Calculated properties

Q: What does mBEEF give for a neutral missing Al atom in a sheet of AlGeTe3 (40-atom supercell)?
A: The largest spin moment on one atom is 0.221 μB.

Task: estimate the rev-vdW-DF2 result for the fergusonite LuNbO4(010) surface (film 5.4 angstroms in thickness).
Answer: ionization potential 7.39 eV

Task: estimate the r²SCAN result for Bi substituting for Cr in MgCrO3 (R-3) (substitution level 1/8).
Answer: density of states within about 0.4 eV of the Fermi level 0.241 states/eV per atom, spin polarisation near the Fermi level 100 %, net spin moment of the cell 15 μB and largest spin moment on one atom 2.317 μB

Task: estimate the HSEsol result for the (11-20) surface of Fe2CoNi3 (P-3m1) (3.7 Å film) (remark: doubtful: it includes the strain energy of another functional's geometry).
Answer: surface energy 1.99 J/m²

Q: What does mBEEF give for a neutral Pd vacancy (site 4 of 5) in ZrTi3Pd12 (P4/mmm) (32-atom cell, from the pure elements) (remark: doubtful: it includes the strain energy of another functional's geometry)?
A: The defect formation energy is 2.20 eV.

Task: estimate the r²SCAN+SOC result for Sn substituting for Si in CaPd2GeSi (I4mm) (substitution level 1/5) (remark: doubtful: it includes the strain energy of another functional's geometry).
Answer: substitution energy 0.49 eV

Q: What does rMS-RPBEl give for Zr substituting for Ca in CaMgLa2 (P4/mmm) (substitution level 1/8) (remark: doubtful: it includes the strain energy of another functional's geometry)?
A: The substitution energy is 1.07 eV.

Task: estimate the SCAN+rVV10 result for Ni substituting for Mg in post-perovskite MgSiO3 (substitution level 1/10).
Answer: calculated widest gap near the Fermi level 3.139 eV and calculated gap between filled and empty levels 3.139 eV
When undoped MgSiO3 (enstatite, Pbca) is measured, the band gap is 8.8 eV (300 K, normal-incidence specular reflectance).

Task: estimate the r²SCAN result for C substituting for P (4-fold site) in LaCu4P3 (P4/mmm) (1 in 12).
Answer: density of states within about 0.4 eV of the Fermi level 0.339 states/eV per atom

Task: estimate the r²SCAN result for ordered In0.5Ga0.5S0.5Se0.5 (P2/m) (remark: doubtful: it relaxed to a cell whose proportions differ from the given one's by over 8%).
Answer: volume 25.5 Å³ per atom

Task: estimate the HSE06 result for Co2RhPd12 (C2/m) (remark: doubtful: it includes the strain energy of another functional's geometry).
Answer: energy of mixing from RhPd4 and CoPd4 in the R-3m structure -37.15 meV/atom

Task: estimate the r²SCAN+SOC result for the Fe4ZnGa(110) surface (C2/m) (film 7.0 angstroms in thickness).
Answer: net moment 1.68 μB per atom